Calculations on the point defect W_Nb (site 1 of 4) in Ta2Nb4As3P3 (Cm) (substitution level 1/12) with GGA-PBEsol yield a density of states within about 0.4 eV of the Fermi level of 0.259 states/eV per atom.

With GGA-PBEsol, we obtain for V3Ru3Ga2 (R3m) a lowest optical phonon at the zone centre (negative if imaginary) of 122.0 cm⁻¹.

With TM, we obtain for the point defect V_I× (site 2 of 3) in Na4AgI5 (R-3m) (periodic cell with 30 atoms) a calculated widest gap near the Fermi level of 2.025 eV and a calculated gap between filled and empty levels of 0.000 eV.

With r²SCAN, we obtain for Sc2Ni2Zn(010) (Immm) (5.1 Å thick layer) a density of states within about 0.2 eV of the Fermi level of 0.965 states/eV per atom.

Calculations on a (11-20) film of YAu2In (about 9 Å thick (on the ordered crystal's own axes), with Pd for the outermost Au) with HSE yield a calculated band gap of 0.0 eV.

With GGA-PBEsol, we obtain for the (11-20) surface of Ba2NiP (R3m) (8.2 Å film) a mean distance to the nearest neighbour of 2.616 Å, a distance between the film's outermost nuclei of 6.608 Å and a shortest distance between two atoms of 2.231 Å.

Calculations on the point defect B_i× in Mg3Ni4P4 (C2/m) (supercell size: 33 atoms, reference: pure elements) with HSE (remark: doubtful: it includes the strain energy of another functional's geometry) yield a defect formation energy of 1.6 eV.

Calculations on SiC2N4 (Pn-3m) with PBE0 yield a calculated widest gap near the Fermi level of 6.305 eV and a calculated gap between filled and empty levels of 6.305 eV.